First-principles data

1. Y3AlSi3 [Cmcm]: r2SCAN color coordinate L* 74, CIE 1976 a* coordinate 2, CIELAB b* (+ yellow, − blue) 1, chroma (C*ab) 2
2. scandium silver carbide Sc3AgC [R-3c]: r2SCAN color coordinate L* 74, CIE 1976 a* coordinate -5, CIELAB b* (+ yellow, − blue) 0.00, chroma (C*ab) 5
3. Zr2VRh intermetallic [P4/mmm]: r2SCAN color coordinate L* 78, CIE 1976 a* coordinate 1, CIELAB b* (+ yellow, − blue) 7, chroma (C*ab) 7
4. Au2Sb [Cmcm]: r2SCAN color coordinate L* 88, CIE 1976 a* coordinate 1, CIELAB b* (+ yellow, − blue) 7, chroma (C*ab) 7
5. tetragonal germanium arsenide: r2SCAN color coordinate L* 82, CIE 1976 a* coordinate -4, CIELAB b* (+ yellow, − blue) -4, chroma (C*ab) 6
6. calcium copper antimonide Ca2CuSb2 [Cmc2_1]: r²SCAN+rVV10 color coordinate L* 60, CIE 1976 a* coordinate -3, CIELAB b* (+ yellow, − blue) -13, chroma (C*ab) 14
7. DyCd2 [P6/mmm]: r2SCAN color coordinate L* 75, CIE 1976 a* coordinate 8, CIELAB b* (+ yellow, − blue) 6, chroma (C*ab) 10
8. Y8CTe3Se3 [R-3m]: r²SCAN+rVV10 color coordinate L* 67, CIE 1976 a* coordinate 3, CIELAB b* (+ yellow, − blue) 18, chroma (C*ab) 18